Computed values

PET-MAD-S 1.6 (machine-learned potential) run on TiNbCN (P3m1) finished: C44 = 85.46 GPa